Calculated properties

| Crystal | System | Method | Remark | Isotropic hfcc a(³¹P) [MHz] | Dipolar ³¹P hyperfine coupling T (A∥ = A_iso + 2T) [MHz] |
|---|---|---|---|---|---|
| GaP | pair made of a vacancy on the Ga sublattice and an O dopant on a P site, charge -1, spin 1/2, about C1 symmetry, nucleus: P with 4 Ga at 2.36 to 2.41 Å, 7.44 Å from the atom with the most spin | DD-PBE0 on HSE06 geometries | the isotropic part lacks core polarization | 27.2 | 13.5 |
| sinoite (Si2N2O) | pair made of a P dopant on a Si site and a B dopant on a Si site, charge -1, spin 1/2, about C1 symmetry, nucleus: P with 1 O at 1.65 Å and 3 N at 1.68 to 1.74 Å, part of the defect and with the most spin | HSE | this charge is never the stable one; the isotropic part lacks core polarization | 1610 | 123 |
| InP | pair made of a C dopant on a P site and a C dopant on a P site, charge +1, spin 1/2, about Cs symmetry, nucleus: P with 4 In at 2.54 to 2.60 Å, 2.56 Å from the atom with the most spin, mean of 2 alike | HSE | this charge is never the stable one; the isotropic part lacks core polarization | 71.6 | 15.1 |
| GaN | pair made of a P dopant on a N site and a Li dopant on a Ga site, charge +1, spin 1/2, about C1 symmetry, nucleus: P with 1 N at 1.75 Å, 1 Li at 2.28 Å and 2 Ga at 2.32 to 2.33 Å, part of the defect and with the most spin | r2SCAN on HSE06 geometries | this charge is never the stable one; the isotropic part lacks core polarization | 342 | 175 |
| hafnon (HfSiO4) | pair made of a vacancy on the O sublattice and a P dopant on a Si site, charge 0, spin 1/2, about Cs symmetry, nucleus: P with 3 O at 1.61 to 1.64 Å, part of the defect, 3.06 Å from the atom with the most spin | DD-PBE0 on HSE06 geometries | this charge is never the stable one; the isotropic part lacks core polarization | 1151 | 35.4 |